First-principles data

We ran HSE06 on a complex of an Al-on-Si substitution and Cu at an interstitial site in alpha-quartz silica (charge -1, spin 1/2, about C2 symmetry, nucleus: Si with 4 O at 1.65 to 1.72 Å and 1 Cu at 2.30 Å, 2.3 Å from the atom with the most spin) (remark: this charge is never the stable one) and found that its local spin population from Voronoi analysis is 0.231 electrons, its s-orbital spin population in the atom's PAW sphere is 0.036 electrons, its p-orbital spin population in the atom's PAW sphere is 0.058 electrons and its d-orbital spin population in the atom's PAW sphere is 0.024 electrons.
When Ir_3 cluster supported on a WSe$_2$ monolayer (unreacted with the surface) is calculated with r2SCAN+rVV10 (remark: this method missed its lab check; the flat form isn't level), the energy of the heaped or upright form less the flat-lying form is -0.66 eV.
When CH$_3$CH$_2$CHC* dissociation to CH$_2$CH$_2$CHC* + H* at the (211) surface of iridium is calculated with optB88-vdW//rev-vdW-DF2 (remark: the same calculation in rev-vdW-DF2 missed its lab check), the E$_{TS}$ − E$_{IS}$, with the adsorbed reactant as initial state is 0.49 eV.
When migration of the W interstitial in niobium nitride (NbN) (P$\bar{6}$m2, #187) is calculated with r2SCAN, the Bader charge on W in the most stable configuration is 0.89 e, the W magnetic moment in the lowest-energy configuration is 0.0 μB, the relaxation volume in the lowest-energy state is 32.2 Å³, the shortest W-N distance in the lowest-energy state is 1.97 Å and the shortest W-Nb distance in the lowest-energy state is 2.46 Å.
When the gas-phase abstraction ReF6 + H → ReF5 + HF is calculated with transition-state theory with Eckart tunneling on ωB97M-V//ωB97X-D3(BJ) (remark: not checked against measurements; strong spin-orbit coupling is left out), the log10(k$_∞$/cm³ molecule⁻¹ s⁻¹) at 100 °C is -13.8, the log10(k$_∞$/cm³ molecule⁻¹ s⁻¹) at 200 °C is -13.0, the log10(k$_∞$/cm³ molecule⁻¹ s⁻¹) at 300 °C is -12.5 and the log10(k$_∞$/cm³ molecule⁻¹ s⁻¹) at 400 °C is -12.1.
When clean amorphous InGaZnO$_4$ with adsorbed Si$_2$H$_6$ (coverage 0.86 per nm², intact) is calculated with r2SCAN+rVV10 (remark: one small patch, and a learned potential made the glass; at best metastable, as a reacted form is lower in r2SCAN+rVV10), the vacuum-level change caused by the adsorbate is -0.29 eV.
When silver (Ag) (Fm$\bar{3}$m, #225) is calculated with r2SCAN (remark: not checked against measurements), the bulk Sharvin conductance per unit area in the [001] direction at room temperature is 0.856 ×10¹⁵ S/m².
When a surface Ru atom (bonded to 9 Ru, and to Cl of the adsorbate; level with the adsorbate-free surface's top heavy atom; one of 6 alike) beside intact adsorbed TiCl4 on Ru(0001) (clean surface) (coverage 0.99 per nm²) is calculated with r2SCAN ΔSCF on r2SCAN+rVV10 geometries (remark: its lab check passed, but had no case like this), the Ru 3d5/2 core-level binding energy (CLBE, Fermi-level reference, aligned to one measured peak) is 279.67 eV, the Ru 3d5/2 relative binding energy (substrate line set to zero) is -0.33 eV, the Ru 3d5/2 initial-state shift vs. the substrate line is -0.27 eV and the final-state term of ΔE$_B$(Ru 3d5/2) relative to the substrate peak is -0.06 eV.
When H⁻ production by DEA to gas-phase GeH$_2$(CF$_3$) with GeH(CF$_3$) as the neutral fragment is calculated with CCSD(T)//ωB97X-D3(BJ) (remark: not checked against measurements), the thermochemical onset at 0 K is 1.59 eV.
We ran DD-r2SCAN on a Si-on-Hf substitution in monoclinic hafnium oxide (net spin 1 μB at charge -1 and 0 μB at charge -2) and found that its configuration-coordinate difference ΔQ between the q = -1 and q = -2 equilibrium geometries is 1.97 amu^½ Å and its ΔR$_{max}$ between charge states -1 and -2 is 0.13 Å.
We ran RPBE//rev-vdW-DF2 on the reaction Cu(cod)* + O* → Cu* + cyclo[CH(O)CH2CH2CHCHCH2CH2CH]* on Cu(111) (cod: 1,5-cyclooctadiene) (remark: the saddle is only one stage's, and another may be higher; the barrier may be too low, as DFT didn't follow the whole path; DFT didn't follow the whole path) and found that its activation barrier from reactants adsorbed at infinite separation is 1.65 eV.
When a complex of a Si-on-Ga substitution and a N self-interstitial in wurtzite gallium nitride (P6$_3$mc, #186) (charge 0, Cs symmetry, local vibrational mode: the 4th highest of 11, mainly a stretch of N-Si) is calculated with r2SCAN, the harm. freq. is 809 cm-1, the harmonic vibrational frequency with silicon-30 substituted for the defect's silicon-28 atom is 804 cm-1 and the harmonic wavenumber after ¹⁴N → ¹⁵N isotope substitution at an N site 1.77 Å from the defect Si atom is 792 cm-1.
We ran r2SCAN+rVV10 on fluorinated α-Al$_2$O$_3$(0001) [15.3 bridging F nm⁻², 1.5 O nm⁻² → 2 F each] (1.37 nm² cell) (remark: a rebuilt layer, which a real surface needn't reach) and found that its number of cleaved back bonds in the supercell is 1.
When SiH2Cl adsorbed on Si-terminated CoSi2(111) precovered with 4.0 (Cp) per nm² (1.49 nm² cell) is calculated with rev-vdW-DF2 (remark: this method missed its lab check on clean surfaces; the surface itself rearranges; the clean surface's cell may differ in width), the shift in adsorption energy vs. the clean surface (positive if weaker) is 0.45 eV.
We ran r2SCAN+rVV10 on butanal adsorbed on Si(100)-(2×1), with one H on each dimer atom (1.18 nm² cell) and found that its min. d(H···H) between adsorbate and surface is 2.17 Å.
When the reaction Mo(cht)(CO)2* + H2 → MoH(cht)(CO)2* + H* (with that H on an atom that held the fragment) on a-Si$_3$N$_4$ with 4.3 NH$_2$ and 4.3 NH groups per nm² after chemisorption of Mo(cht)(CO)$_3$ as Mo(cht)(CO)$_2$* with loss of CO (1.16 nm² cell) is calculated with r2SCAN+rVV10 (remark: not checked against measurements; its edge-sharing tetrahedra may be unusually reactive; one patch of a glass that a learned potential made; other bonds change too; the reference surface relaxed to a lower form; the slab has a lower form), the ΔE$_{rxn}$ (separated reactants → adsorbed products) is 0.46 eV.
We ran ωB97X-D3(BJ) on gaseous BH (name: boron monohydride) and found that its Hirshfeld atomic charge of B is 0.07 e and its Hirshfeld atomic charge of H is -0.07 e.
We ran ωB97M-V//ωB97X-D3(BJ) on the gas-phase dissociation Mg(NH2)(OtBu)⁺ (rearranged) → Mg(NH2) + OtBu⁺ (rearranged) (remark: not checked against measurements) and found that its reaction energy for dissociation at 0 K is 1.46 eV.
We ran ωB97M-V/SMD//B3LYP-D4 with no outer waters on aqueous complex formation ([Mn(H$_2$O)$_6$]^2+ + C$_2$H$_2$N$_3$^- = [Mn(C$_2$H$_2$N$_3$)(H$_2$O)$_5$]^+ + H$_2$O) (ligand, in any protonation state: 1,2,4-triazole) (remark: this method missed its lab check; the method's mean absolute error on like measurements is 8.1 log units) and found that its log10 of the complex formation constant at 25 °C is 7.8 and its Δ$_r$G⦵(25 °C) is -44.8 kJ mol⁻¹.
When an In atom (bonded to 5 O and 1 H; to 6 O without the defect; 1.84 Å from the defect) at an O vacancy holding one H (charge -1; as H on metal; the missing O was bonded to 1 In and 2 Ga; nearest metals Zn at 1.7 Å, In at 1.8 Å, In at 2.3 Å, In at 2.4 Å and Ga at 3.5 Å) in amorphous multicomponent oxide with In, Ga and Zn cations in a mole ratio of 4:1:1 is calculated with r2SCAN (remark: such values missed their lab check, which had only other elements; a learned potential made the glass; metals trap two of the electrons, and in HSE06 such forms are almost never as stable as charge +1), the ¹¹⁵In quadrupole coupling C_Q (eQV_zz/h) is -57 MHz and the EFG tensor asymmetry is 0.74.
When a Si dangling bond (backed by one Ge, one O and one Si) near the interface of HfO2/SiO2 on Si0.75Ge0.25(001) strained to Si (0.6 Å into the Si0.75Ge0.25 from interface 1, the upper (001) face of Si0.75Ge0.25 against SiO2, total charge 0, reaction: Si-H + NH3 → Si-NH2 + H2) is calculated with r2SCAN+rVV10 (remark: one path at one site in one model; an end point may not be fully relaxed; not checked against measurements), the ΔE$_{IS}$ relative to a lone neutral passivated DB and NH$_3$ gas is -2.13 eV and the energy of the activated complex (ref. charge-neutral passivated site alone and free NH$_3$) is 1.52 eV.
When the reaction BuCCH → C6H9* + H* (by C-H scission; BuCCH = 1-hexyne) on bare W(110) (1.13 nm² cell) is calculated with r2SCAN+rVV10 (remark: this method missed its lab check on barriers), the energy barrier with respect to the adsorbed state is 1.20 eV and the transition-state level, with the zero of energy at the separated reactants is -3.96 eV.
We ran ωB97M-V//ωB97X-D3(BJ) on gaseous TaHCl⁻ (anion of: chlorohydridotantalum) (remark: a ground state's spin is unsure) and found that its multiplicity of the electronic ground state is 3.
When an O atom (bonded to 2 In and 1 Zn at 1.88 to 2.15 Å) in amorphous multicomponent oxide with In, Ga and Zn cations in a mole ratio of 2:2:1 (defect-free, quenched sample 7) is calculated with r2SCAN (remark: such values missed their lab check; a learned potential made the glass), the ¹⁷O quadrupolar coupling constant C_Q is 3.76 MHz and the EFG tensor asymmetry is 0.20.